Formula; Symmetry; Case; Functional; Remark; Substitution energy [eV]
TiNbCo4Al2; P-4m2; Ta_{Nb}, on 1 of 4 sublattice sites; vdW-DF2; doubtful: it includes the strain energy of another functional's geometry; -0.11
chalcopyrite silver gallium selenide; I-42d; Au_{Ga}, on 1 of 8 sublattice sites; TM; doubtful: it includes the strain energy of another functional's geometry; 2.87
GaAl3B2P6; C2; Se_{P} (next to 2 Al and 2 B), on 1 of 18 sublattice sites; r²SCAN; doubtful; 0.67
AlNbCN; P3m1; Hf_{Nb} (next to 1 C and 4 N), on 1 of 12 sublattice sites; LDA; doubtful: it includes the strain energy of another functional's geometry; -0.94